reaction Cu(P(CH3)3)(Cp)* → Cu(Cp)* + P(CH3)3* on Al/Cu-terminated η2-CuAl(001) (axes b < c < a) by rev-vdW-DF2 => d_TS(Cu-P), breaking bond 2.59 angstrom, TS imaginary mode frequency with a frozen slab (absolute value) 58 cm⁻¹, net atomic Bader charges summed over the adsorbate in the transition state -0.85 e, zero-point energy contribution to the forward activation barrier -0.01 eV